{"formula": "h-boron nitride", "sg": "P6_3/mmc", "case": "Vac_N-H_i associate, at the measured lattice, charge -1, spin 1/2, about Cs symmetry, nucleus: B with 1 H at 1.17 Å and 2 N at 1.43 Å, 2.64 Å from the atom with the most spin", "xc": "r2SCAN on HSE06 geometries", "boron-11 quadrupole coupling constant (QCC) [MHz]": 4.79, "atomic spin population (Voronoi partitioning) [electrons]": 0.024}